Simulation summary

r2SCAN on r2SCAN+rVV10 geometries gives a free-standing Hf$_{0.5}$Zr$_{0.5}$O$_{2}$ slab (parent phase: tetragonal P42/nmc, orientation: (110), cation layers: 6) (indexing cell 3.6 × 3.6 × 5.2 Å, Hf–Zr alternating-plane order, faces terminated with 1 × (2 N in place of 3 O) each per 26 Å² cell) (remark: not checked against measurements; it may have no barrier to the lower form; only metastable) a specific surface energy (mean of both faces, relative to the crystal and free NH3 and H2O at 0 K) of 5.07 J m-2, an energy with respect to the bulk monoclinic (P21/c) phase and isolated NH$_{3}$ and H$_{2}$O molecules at 0 K of 1497.9 meV per cation and an unsigned vacuum potential jump ΔV$_{vac}$ between opposite faces of 1.65 eV.

LDA on r2SCAN+rVV10 geometries gives a free-standing α-PbO$_{2}$-type (Pbcn) TiO$_{2}$(110) slab with 4 cation layers (2 adsorbed H$_{2}$O per face per 35 Å² surface unit cell, indices based on a 4.5 × 5.5 × 4.9 Å unit cell) (remark: the same calculation in r2SCAN+rVV10 missed its lab check) a specific surface energy (mean of both faces, relative to the crystal and free H2O at 0 K) of -0.41 J m-2 and a mean H$_{2}$O uptake energy per molecule, relative to the adsorbate-free film (negative if downhill) of -1.731 eV.

HSE06 on r2SCAN+rVV10 geometries predicts that a free-standing HfO$_{2}$ slab (parent phase: tetragonal P42/nmc, orientation: (001), cation layers: 6) (planes indexed in a 3.6 × 3.6 × 5.2 Å lattice, strained by -1.5% along both in-plane axes, bare surfaces) (remark: not checked against measurements; it may have no barrier to the lower form; only metastable) has a specific surface energy (mean of both faces, relative to the equally strained crystal) of 1.29 J m-2, an energy relative to the unstrained bulk monoclinic (P21/c) phase of 517.1 meV per cation and an unsigned vacuum potential jump ΔV$_{vac}$ between opposite faces of 0.00 eV.

r2SCAN+rVV10 on rescaled PBEsol geometries predicts that a (223)-oriented surface of titanium nitride (TiN) [Fm$\bar{3}$m, no. 225] (unreconstructed, vicinal to (111) with Ti termination, second-lowest PBEsol edge termination at midpoint chemical potentials, Ti the least coordinated atom (3 neighbours), edge N-rich by 0.33 atoms per period relative to crystal and terraces) (remark: not checked against measurements; run without spin, though a magnetic state lies lower) has a specific surface energy (chemical potentials midway between the pure elements' limits) of 4.05 J m-2.

LDA on r2SCAN+rVV10 geometries gives the 5-cation-layer CeO$_{2}$(111) slab (fluorite, Fm-3m) in vacuum (NH-for-O exchange at a coverage of 3 per 51 Å² on each surface) (remark: not checked against measurements) a specific surface energy (mean of both faces, relative to the crystal and free NH3 and H2O at 0 K) of 2.25 J m-2, an energy relative to the bulk cubic (fluorite, Fm-3m) phase and free NH3 and H2O at 0 K of 717.1 meV per cation and an energy per O-to-NH exchange on the clean film by reaction with NH$_{3}$ and loss of H$_{2}$O (products minus reactants) of 1.309 eV.

RPBE on rescaled PBEsol geometries gives the (6-1-50) surface of Co [P63/mmc] (unreconstructed, terrace ending in a close pair of planes, vicinal to (10-10), second lowest-energy edge termination in PBEsol, whose least coordinated atom is Co with 5 neighbours) (remark: not checked against measurements) a specific surface energy of 2.23 J m-2. Measurements on Co (phase not stated) find a mean surface energy of 1.95 J/m² (at melting point).

LDA on rescaled PBEsol geometries gives the (7 -1 1) surface of Pt [Fm-3m] (unreconstructed, vicinal to (100)) (remark: not checked against measurements) a specific surface energy of 2.39 J m-2.

LDA on r2SCAN+rVV10 geometries gives an unsupported (100)-oriented slab of 6 cation layers from the P42/mnm body-centred tetragonal polymorph of ZnO (indices based on a 5.5 × 5.5 × 3.3 Å unit cell, 2×1 supercell, coverage of 2 H$_{2}$O per 36 Å² on each side) (remark: the same calculation in r2SCAN+rVV10 missed its lab check) a specific surface energy (mean of both faces, relative to the crystal and free H2O at 0 K) of -0.33 J m-2 and a mean H$_{2}$O uptake energy per molecule, relative to the adsorbate-free film (negative if downhill) of -1.232 eV.

LDA on rescaled PBEsol geometries gives a (501)-oriented surface of nickel (Ni) [Fm$\bar{3}$m, no. 225] (miscut from (100), without reconstruction) (remark: not checked against measurements) a specific surface energy of 3.03 J m-2. Experiment gives Ni (Fm-3m) a mean surface energy of 2.385 J/m² (high temperature, printed temperature unit doubtful).

LDA on rescaled PBEsol geometries predicts that a (650)-oriented surface of iridium (Ir) [Fm$\bar{3}$m, no. 225] (miscut from (110), without reconstruction) (remark: not checked against measurements) has a specific surface energy of 3.57 J m-2.

LDA on rescaled PBEsol geometries gives the (7 7 $\bar{1}$) face of rhodium (Rh) [Fm$\bar{3}$m, no. 225] (miscut from (110), without reconstruction) (remark: not checked against measurements) a specific surface energy of 3.07 J m-2.

r2SCAN+rVV10 on rescaled PBEsol geometries predicts that the (5 4 $\bar{3}$) face of tungsten disilicide (WSi$_{2}$) (C11b structure type, stepped surface vicinal to (110), no reconstruction) (remark: not checked against measurements) has a specific surface energy of 2.85 J m-2.

one-shot HSE06 on r2SCAN+rVV10 orbitals and geometries gives free-standing α-Al$_{2}$O$_{3}$ in the corundum structure (R$\bar{3}$c, (01$\bar{1}$2) slab, thickness = 8 cation layers) (indexed to lattice parameters 4.8, 4.8 and 13.0 Å, both faces N-substituted, each with 1 × (2 N for 3 O) per 24 Å² cell) (remark: not checked against measurements) a specific surface energy (mean of both faces, relative to the crystal and free NH3 and H2O at 0 K) of 5.81 J m-2, an energy relative to bulk α-corundum (R$\bar{3}$c) and free NH$_{3}$ and H$_{2}$O at 0 K of 1101.6 meV per cation, a substitution energy relative to the bare film per 3 O replaced with 2 N, with NH$_{3}$ as reactant and H$_{2}$O as product (negative if favourable) of 6.079 eV and a change in ionization potential relative to the bare film (from the bulk VBM, averaged over both surfaces) of 0.17 eV.

LDA on rescaled PBEsol geometries predicts that a (833)-oriented surface of tungsten (W) [Im$\bar{3}$m, no. 229] (miscut from (211), without reconstruction) (remark: not checked against measurements) has a specific surface energy of 4.07 J m-2. Experiment gives W (Im-3m) a mean surface energy of 2.9 J/m².

PBEsol on r2SCAN+rVV10 geometries predicts that a free-standing ZrO$_{2}$ slab (parent phase: tetragonal P42/nmc, orientation: (112), cation layers: 16) (indices based on a 3.6 × 3.6 × 5.2 Å unit cell, bare surfaces) (remark: not checked against measurements; it may have no barrier to the lower form; only metastable) has a specific surface energy (mean of both faces) of 1.56 J m-2, an energy above the bulk monoclinic (P21/c) polymorph of 304.2 meV per cation and an unsigned vacuum potential jump ΔV$_{vac}$ between opposite faces of 0.00 eV.

RPBE on rescaled PBEsol geometries predicts that a (597)-oriented surface of cobalt disilicide (CoSi$_{2}$) (fluorite-type, no reconstruction, stoichiometric stepped surface with (111) terraces ending in a full Si-Co-Si layer, edge termination ranked second in stability by PBEsol at the midpoint of the chemical potential range, minimum coordination number 5 (on Si)) (remark: not checked against measurements) has a specific surface energy of 1.57 J m-2.

PBEsol on r2SCAN+rVV10 geometries predicts that an unsupported (0001) nanosheet of 3 cation layers taken from the wurtzite polymorph of GaN (P6_3mc) ((2×2) surface cell, OH⁻ on the positive face and H⁺ on the negative face, 3 of each added per 35 Å²) (remark: not checked against measurements) has a specific surface energy (mean of both faces, relative to the crystal and free H2O at 0 K) of 0.23 J m-2 and a relative energy (bulk P63mc wurtzite plus free H$_{2}$O at 0 K set to zero) of 84.9 meV per cation.

r2SCAN+rVV10 predicts that free-standing rs-AlN(100) (bulk space group Fm-3m, thickness of 8 cation layers) (2×2 slab model with a 32 Å² cross section, 2 H$_{2}$O added to each of its two faces) (remark: this method missed its lab check; it may have no barrier to the lower form; only metastable) has a specific surface energy (mean of both faces, relative to the crystal and free H2O at 0 K) of -0.55 J m-2 and a mean H$_{2}$O uptake energy per molecule, relative to the adsorbate-free film (negative if downhill) of -2.392 eV.

r2SCAN on r2SCAN+rVV10 geometries gives a freestanding (110)-oriented rutile GeO$_{2}$ (P42/mnm) film 4 cation layers thick (2×1 cell, on both faces each of 1 O replaced by 2 F, 36 Å² cell) (remark: not checked against measurements) a specific surface energy (mean of both faces, relative to the crystal and free HF and H2O at 0 K) of 0.43 J m-2, an energy relative to bulk rutile (P42/mnm) and free HF and H$_{2}$O at 0 K of 121.1 meV per cation, a reaction energy relative to the bare film per O replaced by 2 F, consuming HF and releasing H$_{2}$O (negative if favorable) of -1.617 eV and an unsigned vacuum potential jump ΔV$_{vac}$ between opposite faces of 0.00 eV.

one-shot HSE06 on r2SCAN+rVV10 orbitals and geometries predicts that an unsupported (0001) film of hexagonal (P-3m1) La$_{2}$O$_{3}$, 4 cation layers thick (Miller-indexed on a 3.9 × 3.9 × 6.1 Å cell, 2×2 surface supercell, 2 × (O added as peroxide) on each face per 53 Å² cell) (remark: not checked against measurements) has a specific surface energy (mean of both faces, relative to the crystal and free O2 at 0 K) of 0.76 J m-2, an energy relative to bulk h-phase (P-3m1) and molecular O$_{2}$ at 0 K of 316.4 meV per cation, a surface peroxide formation energy E$_{f}$ per extra O atom (bare slab reference, O$_{2}$ reservoir, negative if favorable) of 0.061 eV and a change in ionization potential relative to the bare film (from the bulk VBM, averaged over both surfaces) of -0.17 eV.

HSE06 on r2SCAN+rVV10 geometries predicts that a free-standing α-PbO$_{2}$-type (Pbcn) SnO$_{2}$(100) slab with 3 cation layers (indices based on a 4.7 × 5.7 × 5.2 Å unit cell, bare surfaces) (remark: not checked against measurements) has a specific surface energy (mean of both faces) of 1.76 J m-2, a relative energy E$_{rel}$ (bulk P42/mnm rutile = 0) of 1156.1 meV per cation, an excess energy of the underlying bulk polymorph over bulk rutile (P42/mnm) of 59.1 meV per cation and an unsigned vacuum potential jump ΔV$_{vac}$ between opposite faces of 0.00 eV.